orthorhombic NbBiSr2O6 (Pmm2, #25)
functional: MACE-MPA-0 (machine-learned potential)
average volume per atom: 17.5 Å³/atom

tetragonal AuAgO (P4/mmm, #123)
functional: SevenNet-0 (machine-learned potential)
average volume per atom: 15.5 Å³/atom